First-principles data

Within PBEsol, tetragonal zircon VBiO4(110) surface [I41/amd] (thickness t = 7.7 Å) is found to have a computed VBM–CBM gap of 2.2 eV.
Within HSE06@PBE, MgCd2SeTe2 [P3m1] is found to have a computed VBM–CBM gap of 1.2 eV.
Within PBE, chromium-site copper in Z phase (CrNbN) (doped with 12.5% copper and biaxially strained by -1.2% in the (001) plane) is found to have a unit-cell parameter a of 2.986 Å, a unit cell dimension c of 7.457 Å, an average nearest-neighbor distance at the doped site of 2.273 Å and a ΔV_atom/V_atom of 0.578 %.
Within PET-OMAD-S (machine-learned potential), ordered Ga0.25Al0.75N(11-20) surface [P3m1] (thickness t = 4.7 Å) is found to have a surface energy σ of 2.3 J m⁻².
W2MoSi5Ge [P1] was studied in PBE, where its E_form equals -0.3 eV/atom.
Within PBE, F substituting for O (next to 3 Ru) in WRu3O8 [R-3] (6.25% F) is found to have an average DOS within approximately ±0.4 eV of the Fermi level of 0.583 states/eV per atom.
A sheet of WMo2S6 [Cm] (2 layers) was studied in PBE+D3(BJ) (remark: doubtful), where its electron affinity equals 4.1 eV.
Within PBE, BAlSb2(11-20) surface [R3m] (thickness t = 6.1 Å) is found to have a surface energy σ of 0.3 J m⁻².
Yttrium-site barium in Al2YLaO6 [R32] (substitution level 1/4) was studied in PET-OMat-S (machine-learned potential), where its substitutional energy equals 3.3 eV.
Within PBEsol, BiPdHf(110) surface [I4mm] (thickness t = 7.2 Å) is found to have a work function φ of 4.0 eV.
SnMn3(0001) surface [P63/mmc] (thickness t = 4.2 Å) was studied in PBE, where its work function φ equals 4.4 eV.
Within revPBE, the (110) surface of CuSn4 [Ccce] (11.1 Å film) (remark: doubtful: it includes the strain energy of another functional's geometry) is found to have a surface energy σ of 0.4 J m⁻².